Calculations on the etch reaction MgO(s) + 2 HCl(g) + DME(g) → MgCl2(DME)(g) + H2O(g) (DME = 1,2-dimethoxyethane) of solid MgO (Fm-3m) with RPBE//r2SCAN+rVV10 (remark: only r2SCAN+rVV10 has a lab check's verdict) yield an overall reaction energy per removed atom of -0.64 eV.